Calculations on a neutral S-on-As antisite in KAsS3 (space group P21) (30-atom cell, from the pure elements) with r2SCAN yield a ΔEf of 1.3 eV.
With BEEF-vdW, we obtain for the neutral Ir_Pt defect in IrPt₃ (space group Pm3̄m) (32-atom cell, Ir-rich) (remark: doubtful: it includes the strain energy of another functional's geometry) a ΔEf of 0.1 eV.